First-principles data

transition-state theory on r²SCAN+rVV10 predicts that the reaction [CH3O3S]* + HfCp(NMe2)3 → NMe2* + [CH3O3S]Hf(C5H5)(NMe2)2 (HfCp(NMe2)3 = (cyclopentadienyl)tris(dimethylamido)hafnium) at a full inhibitor layer of methanesulfonic acid (bound by MeSO3H + NH2* → CH3SO3* + NH3; 3.4 per nm²) on amorphous Si3N4 with 4.3 NH2 and 4.3 NH per nm² (1.16 nm² cell, gas at 10 Pa) (remark: not checked against measurements; from a constrained structure, not a true saddle; its edge-sharing tetrahedra may be unusually reactive; one patch of a glass that a learned potential made; the final products' energy is unknown; the slab has a lower form; with estimated vibrations) has a log10 of the net rate per site in s⁻¹, ignoring competing reactions (150 °C) of -43.8, a log10 of the net rate per site in s⁻¹, ignoring competing reactions (250 °C) of -36.3 and a log10 of the net rate per site in s⁻¹, ignoring competing reactions (350 °C) of -31.1. DFT-LDA predicts that wurtzite GaN co-doped with Li (8.33% of cation sites) and Nb (8.33% of cation sites) (stress-free, one quasi-random Ga40Li4Nb4N48 cell) (remark: the same calculation in HSE06 missed its lab check) has a theoretical band gap (counting any defect levels) of 0.77 eV. RPBE//r²SCAN+rVV10 predicts that the reaction SnH3* → SnH* + H2(g) (elimination from an adsorbed fragment; the group's H leaves with one of its own H atoms) at two bonded surface atoms (Ge-SnH3 and Ge-H) on otherwise H-passivated Ge(110) surface (1.36 nm² cell) (remark: not checked against measurements; the surface rearranged as it relaxed) has a reaction energy (to the separated products) of 0.13 eV, a reaction energy (to the adsorbed products, before desorption) of 0.17 eV and a desorption energy of the gaseous product of -0.04 eV. r²SCAN on HSE06 geometries gives the Cᵢ–B(Si) pair in diamond cubic Si (No. 227) (charge 0, spin 1/2, about C2v symmetry, nucleus: Si with 4 Si at 2.34 to 2.36 Å, 3.37 Å from the atom with the most spin, mean of 4 alike) (remark: the isotropic part lacks core polarization) an isotropic ²⁹Si hyperfine coupling a of -31.4 MHz and an axial ²⁹Si hyperfine coupling b (A∥ = a + 2b) of -3.05 MHz. LAK on r²SCAN geometries predicts that an O atom (bonded to 2 In, 1 Ga and 1 Zn at 1.85 to 2.20 Å) in amorphous In-Ga-Zn-O (In:Ga:Zn = 2:3:1) (defect-free, quenched sample 1) (remark: such values missed their lab check; a learned potential made the glass) has a quadrupole coupling C_Q of ¹⁷O of -2.71 MHz. ωB97X-D3(BJ) gives gaseous Ni(NH3) (name: amminenickel) (remark: a ground state's spin is unsure) a Hirshfeld charge on the Ni atom of -0.23 e and a Hirshfeld charge on the ammine ligand of 0.23 e. PBE0-D3(BJ) predicts that the gas-phase reaction Al(N(CH3)2)Br2 → AlHBr2 + CH3NCH2 has a magnitude of the transition state's imaginary frequency of 561 cm-1, a C-H distance in the transition state (breaking bond) of 1.778 Å, a Al-N distance in the transition state (breaking bond) of 1.933 Å and a Al-H distance in the transition state (forming bond) of 1.689 Å. HSE06 on r²SCAN+rVV10 geometries gives Ruddlesden-Popper Ba2TiO4 ((001) film at -2% biaxial strain, space group I4/mmm) (remark: not checked against measurements) a theoretical band gap of 3.42 eV. ωB97M-V//ωB97X-D3(BJ) predicts that the gas-phase dissociation InMe2(AsH3)⁻ → InMe(AsH3) + CH3⁻ (remark: not checked against measurements) has a dissociation energy at 0 K of 2.33 eV. HSE06 on r²SCAN geometries predicts that an In atom (bonded to 5 O at 2.07 to 2.29 Å) in amorphous In-Ga-Zn-O (In:Ga:Zn = 10:1:1) (defect-free, quenched sample 4) (remark: such values missed their lab check, which had only other elements; a learned potential made the glass) has a quadrupole coupling C_Q of ¹¹⁵In of -290 MHz. r²SCAN+rVV10 gives a B adatom on bare TiN(100) a distance to the nearest N atom (at its lowest site) of 1.39 Å, a height above the clean surface's outermost atom (at its lowest site) of 1.21 Å, a Bader charge (at its lowest site) of 0.31 e and a magnitude of its Hirshfeld spin moment (at its lowest site) of 0.00 μB. HSE06//r²SCAN+rVV10 gives the removal of one surface atom as MgCl2(g) on HCl/MgO(100) (11.4 molecules nm⁻² adsorbed on the clean surface) (1.41 nm² cell) (remark: not checked against measurements; a rebuilt layer, which a real surface needn't reach; an upper bound) a removal energy (at the easiest site found, with any ligands taken from the surface) of 2.39 eV. r²SCAN+rVV10 gives HfCl4 adsorbed on a full inhibitor layer of acetic acid (bound by AcOH + OH* → C2H3O2* + H2O; 4.1 per nm²) on OH-terminated a-MoO₃ (4.1 OH/nm²) as a model for molybdenum native oxide (1.46 nm² cell) (remark: a structure isn't fully relaxed; one patch of a glass that a learned potential made; the reference layer relaxed to a lower form) a shortest distance from the molecule's Hf to an inhibitor's O of 2.36 Å, a shortest distance from the molecule's Hf to the surface's O of 2.19 Å, a height of the precursor's Hf above the undisturbed layer's top heavy atom of 0.0 Å and a net Bader charge of the adsorbed molecule of -0.08 e. optB88-vdW//rev-vdW-DF2 predicts that CHC adsorbed on Si-terminated Mo3Si(110) (remark: the same calculation in rev-vdW-DF2 missed its lab check) has a formation energy (against CH4(g) and H2(g)) of 2.86 eV. ωB97M(2)//PBE0-D3(BJ) predicts that the gas-phase reaction TeH(iBu) → Te + isobutane (remark: not checked against measurements; spin-orbit coupling is treated only roughly) has a reaction enthalpy at 298 K of 72.3 kJ/mol. RPBE-D3(0) on r²SCAN+rVV10 geometries gives one Se atom on free-standing monolayer h-BN with a single N vacancy (the relaxed defect's two sides differ, and one is called the upper) (remark: barely checked against measurements) a binding energy (at its deepest site, against the free atom, positive if bound) of 4.45 eV and an energy relative to an adatom on the pristine sheet (at its deepest site) of -4.04 eV. r²SCAN+rVV10//rev-vdW-DF2 gives CH₂CHCHC adsorbed on the W (110) facet (remark: the same calculation in rev-vdW-DF2 missed its lab check) a formation energy (against CH4(g) and H2(g)) of 2.41 eV. r²SCAN molecular dynamics gives the recoil ejection of O from the surface of α-quartz SiO2(0001) with 9.7 geminal silanols per nm² (kick along the outward normal to the O atom, which has 2 O-Si bonds to the surface and lies 1.51 Å below the highest atom, 1.44 nm² cell at 0 K) (remark: not checked against measurements) a threshold recoil energy of 12.6 eV and a ratio of the threshold recoil energy to the frozen-atom removal energy of 1.31. RPBE//rev-vdW-DF2 gives *MoCl₄ + *Al → *MoCl₃ + *AlCl on Mo(110) (remark: this method puts whole depositions too far uphill) a reaction energy (each species adsorbed separately) of -0.05 eV. rev-vdW-DF2 predicts that Ir(Me-amd)(CO) adsorbed on Si-terminated IrSi(011) (axes b < a < c) (Me-amd: N,N'-dimethylacetamidinate) has a shortest bond from adsorbate Ir to surface Si of 2.36 Å, a shortest bond from adsorbate Ir to surface Ir of 2.73 Å, a shortest bond from adsorbate N to surface Si of 1.82 Å, a Ir-N bond length within the adsorbate of 2.14 Å, a longest C-N bond length within the adsorbate of 1.47 Å and a C-C bond length within the adsorbate of 1.50 Å. r²SCAN+rVV10 predicts that a shorted capacitor of tetragonal (P4mm) BaTiO3 (001) between Pt(001) electrodes (21 cation planes thick, ending in BaO, fcc Pt strained to fit the film, abrupt single-domain model, planes counted from the interface that the polarization points away from) (remark: not checked against measurements) has a mean cation Bader charge in cation plane 19 of 1.57 e, a mean cation Bader charge in cation plane 20 of 2.27 e and a mean cation Bader charge in cation plane 21 of 1.54 e. r²SCAN gives interstitial hydrogen near the interface between amorphous HfO₂ and the underlying amorphous Al₂O₃ (0.3 Å into the amorphous Al2O3 from interface 2, bonded to 1 O at charge +1, bonded to 2 Hf at charge -1) (remark: one site in one model; not converged with the cell's size; its depth differs with its charge; the same calculation in HSE06 missed its lab check) a transition level above valence band of amorphous HfO2 (+1/-1) of 2.46 eV. HSE06-D3//r²SCAN+rVV10 gives W(CO)₆/Cu₂O(111), clean surface (coverage 0.81 per nm², intact) (remark: not checked against measurements; the surface is metastable, as it has a lower form; a bond of the surface opens) an adsorption energy (negative if bound) of -1.54 eV. optB88-vdW//r²SCAN+rVV10 gives the reaction RuCpEt(CO)2 → Ru(C5H5)Et(CO)* + CO (RuCpEt(CO)2 = dicarbonyl(cyclopentadienyl)(ethyl)ruthenium) on amorphous TiO₂ with 4.1×10¹⁴ OH/cm² (1.46 nm² cell) (remark: not checked against measurements; one patch of a glass that a learned potential made) a reaction energy (from the separated reactants to the adsorbed products) of 0.57 eV, a reaction energy (from the separated reactants to the separated products) of 0.90 eV and a desorption energy of the gaseous product of 0.33 eV. ωB97X-D3(BJ) gives gaseous SnMe2F⁺ (singlet, cation of: fluorodimethyltin) a Hirshfeld charge on the Sn atom of 0.99 e, a Hirshfeld charge on each methyl ligand of 0.13 e and a Hirshfeld charge on the F atom of -0.24 e. ωB97M-V//ωB97X-D3(BJ) predicts that the gas-phase dissociative ionization e⁻ + SiBr(OMe) → Si(OMe)⁺ + Br + 2 e⁻ (remark: not checked against measurements) has a thermochemical threshold energy at 0 K of 10.00 eV. HSE06 on r²SCAN+rVV10 geometries predicts that boron-doped wurtzite Al₀.₇₅Sc₀.₂₅N (12.5% of cation sites) (stress-free, one quasi-random Al30Sc12B6N48 cell) (remark: this method missed its lab check) has a theoretical band gap (counting any defect levels) of 3.26 eV. r²SCAN+rVV10 on r²SCAN geometries gives an Cs atom dissolved interstitially in amorphous InGaZnO₄ (charge +1, Fermi level at mid-gap, mean over cells' lowest sites) (remark: not checked against measurements; a learned potential made the glass) a solution energy (against bulk Cs) of -1.75 eV and a solution energy (against a free Cs atom) of -2.52 eV. rev-vdW-DF2 gives Ru(dmbd)(CO)2 adsorbed on Ru/Si-terminated CsCl-type RuSi(110) (dmbd: 2,3-dimethylbutadiene) a shortest bond from adsorbate Ru to surface Si of 2.37 Å, a shortest bond from adsorbate Ru to surface Ru of 2.82 Å, a shortest bond from adsorbate C to surface Ru of 2.10 Å, a longest Ru-C bond length within the adsorbate of 2.31 Å, a longest C-C bond length within the adsorbate of 1.50 Å and a longest C-O bond length within the adsorbate of 1.19 Å. r²SCAN on r²SCAN+rVV10 geometries predicts that an O atom (in C12H27HfO3; bonded to C and Hf; accepting an H bond from O; O-C 1.42 Å, O-Hf 2.00 Å; one of 2 alike) of the adsorbed product of the step O-H* + Hf(OtBu)4 → O-Hf(OtBu)3* + tBuOH on hydroxylated α-Al₂O₃(0001) (15.3 bridging OH/nm²) (coverage 0.73 per nm²) (remark: the product may have lower forms) has a Bader charge of O (ground state) of -1.24 e, a Bader charge of O (with the core hole, counting its charge) of -0.72 e, an adsorbate's gain of Bader electrons with the core hole (which overstates the charge transfer) of 0.15 and a range of the initial-state O 1s shifts over the like atoms (highest less lowest) of 0.13 eV. r²SCAN+rVV10 gives the reaction Si-O + HCl → Si-Cl + H-O of one molecule with one Si-O bond in organosilicate glass (SiCOH) with two methyl groups to three Si (modelled as Si27C18O45H54) (at one 1.62 Å bond picked as typical, with the attacked Si bonded to 4 O, and the leaving O to 2 Si at an angle of 145° to the bond, at the transition state) (remark: the glass is a bond-switching model) a distance from the attacked Si to the leaving O of 1.96 Å, a distance from the attacked Si to the molecule's Cl of 2.30 Å, a distance from the molecule's Cl to the transferred H of 2.05 Å and a distance from the leaving O to the transferred H of 0.99 Å. r²SCAN + transition-state theory with a kT/h prefactor gives normal O site near the interface of an amorphous HfO₂ film on amorphous InGaZn₄O₇ (5.5 Å into the amorphous HfO2 from interface 2, total charge +1, reaction: among the atoms of O-H, a step that breaks O-H, O-Hf, Hf-H and Hf-O and forms Ga-O, O-Hf, O-Hf, Hf-O, Hf-O, Hf-O and O-H) (remark: one path at one site in one model; a more direct path may be much lower; not checked against measurements) a log10 of the zero-point-corrected forward rate per second (at 125 °C) of 8.2, a log10 of the zero-point-corrected forward rate per second (at 400 °C) of 10.4, a log10 of the zero-point-corrected reverse rate per second (at 125 °C) of -8.7 and a log10 of the zero-point-corrected reverse rate per second (at 400 °C) of 0.4.